crystal; case; functional; remark; E_seg vs. slab center (negative favors segregation) [eV per La]
slab model of the monoclinic ZrO2 (-111) surface (P21/c, free-standing, 6 cation layers); 2 × 1 lateral supercell, no passivation, La_Zr ×2 and V_O ×1 per 89 Å² cell, dopants in the outermost cation plane; one-shot HSE06 on r2SCAN+rVV10 orbitals and geometries; the same calculation in r2SCAN+rVV10 missed its lab check; -1.696
a free-standing (-111) film of 6 cation layers cut from monoclinic (P21/c) HfO2; 2×1 cell, bare, doped with 2 La for Hf and 1 O vacancy per 87 Å² cell, dopants in the outermost cation layer; one-shot HSE06 on r2SCAN+rVV10 orbitals and geometries; the same calculation in r2SCAN+rVV10 missed its lab check; -1.913